Calculated properties

formula & case & method & remark & result \\
\hline
clean InN(000-1)-2×2 with In adatoms & reaction SiH4(g) → SiH3* + H* (dissociative adsorption; SiH3 goes to the N rest atom and H to the In adatom) at an adatom and the nearest rest atom (bare In and bare N), 1.30 nm² cell & r²SCAN+rVV10 & - & Bader charge of the reacting N atom at the transition state -1.71 e; Bader charge of the reacting In atom at the transition state 1.29 e; Bader charge of the reacting Si atom at the transition state 2.82 e; Bader charge of the reacting H atom at the transition state -0.66 e \\
clean GaN(11-20) & reaction B(C2H5)3(g) → B(C2H5)2* + C2H5* (dissociative adsorption; B(C2H5)2 goes to the N atom and C2H5 to the Ga atom) at two bonded surface atoms (bare Ga and bare N), 1.14 nm² cell & r²SCAN+rVV10 & charges from the smooth valence density & Bader charge on the reacting N atom in the transition state -1.79 e; Bader charge on the reacting Ga atom in the transition state 1.59 e; Bader charge on the reacting B atom in the transition state 1.94 e; Bader charge on the reacting C atom in the transition state -0.48 e \\
bare Pt(111) surface & reaction N2H4 → NHNH2* + H* (dissociative adsorption), 1.07 nm² cell & r²SCAN+rVV10 & its electronic state is in doubt & Bader charge of the reacting N atom at the transition state -0.61 e; Bader charge of the reacting H atom at the transition state 0.21 e \\